r²SCAN+SOC predicts that C14H15NO2S in P-1 has a hole-band spin splitting of 0.00 meV, a linear-in-k valence-band spin-splitting parameter of 0.00 eV Å, a conduction-electron spin splitting of 0.00 meV and a k-linear conduction-band spin-splitting coefficient of 0.00 eV Å. r²SCAN gives ScNbC2 in R-3m (remark: metallic, and in good metals electrons carry most of the heat) a Wiedemann–Franz electronic thermal conductivity at 300 K of 28 W/m-K, a Pugh's ratio B/G of 1.34, a P-wave velocity VP of 9.06 km/s, a vt of 5.54 km/s, an average acoustic velocity of 6.12 km/s, a Debye temperature TD of 801 K and a minimum lattice contribution to the thermal conductivity of 2.2 W/m-K.